Simulation summary

Cu₂In (No. 15); DFT (r2SCAN); lowest optical phonon at the zone centre (negative if imaginary) 45.31 cm⁻¹
Rb2ZnF6 (Fm-3m); DFT (PBEsol); lowest optical phonon at the zone centre (negative if imaginary) 80.41 cm⁻¹
S₆Sn₂V (No. 148); HSE06+D3(BJ); lowest optical phonon at the zone centre (negative if imaginary) -150.6 cm⁻¹
BeCd₃SeTe₃ (No. 160); hybrid DFT (HSE06); lowest optical phonon at the zone centre (negative if imaginary) 25.69 cm⁻¹
AuCl₂Cs₃ (No. 139); DFT (r2SCAN); lowest optical phonon at the zone centre (negative if imaginary) 18.04 cm⁻¹; mean electronic relative permittivity 2.777; long-wavelength refractive index (mean over directions) 1.667; birefringence (extraordinary less ordinary index) -0.045
Cd2Si2PSbAs2 (C2), +2% uniaxial strain along [010], other dimensions held; DFT (PBEsol); lowest optical phonon at the zone centre (negative if imaginary) 46.29 cm⁻¹
GaPdY₂ (No. 38); DFT (PBEsol); lowest optical phonon at the zone centre (negative if imaginary) 102.8 cm⁻¹; electron-phonon coupling constant λ 0.827; electrons' mean free path at 300 K 2.089 nm
ordered Na₀.₅Li₀.₅S (No. 187); HISS; lowest optical phonon at the zone centre (negative if imaginary) 104.0 cm⁻¹
bismuth niobate (No. 15), (001)-plane biaxial strain: -2%; LC-ωPBE; lowest optical phonon at the zone centre (negative if imaginary) 62.48 cm⁻¹
Au₂Si₂Y (No. 139); vdW-DF3-opt2; lowest optical phonon at the zone centre (negative if imaginary) 45.87 cm⁻¹
Au₂Pd₃V (No. 65), fixed TiPd₃Au₂ cell; DFT (PBEsol); lowest optical phonon at the zone centre (negative if imaginary) 87.83 cm⁻¹
Ge₂SeSnTe₂ (No. 156); rVV10; lowest optical phonon at the zone centre (negative if imaginary) 47.61 cm⁻¹